Calculated properties

Crystal, Symmetry, Case, Theory, Result
TiCo2Al2, I4/mmm, "biaxial ε_∥ = +2%, (001) plane", LAK, computed band gap 0.0 eV
dolomite CaMgC2O6, R-3, -3.6% biaxial strain in the (0001) plane, GW (G₀W₀@PBE), computed smallest direct gap 8.878 eV
V2O5, I4/mmm, at 1.5 GPa, rVV10, density of electronic states g(E) within roughly 0.2 eV on either side of the Fermi level 0.309 states/eV per atom
ordered Hf0.5Zr0.5N, P-6m2, -, LDA, V/N 11 A^3/atom
CuBiO2, P4mm, -, MACE-MPA-0 (machine-learned potential), V/N 15 A^3/atom
Ba2LaNbS6, C2/m, +1.6% biaxial strain in the (001) plane, PET-OMAD-S (machine-learned potential), V/N 27 A^3/atom
Na3MoI6, Fm-3m, P = 15 GPa, PBEsol, V/N 27 A^3/atom
BiAlSb2Te6, R3m, -, rev-vdW-DF2, density of electronic states g(E) within roughly 0.2 eV on either side of the Fermi level 0.057 states/eV per atom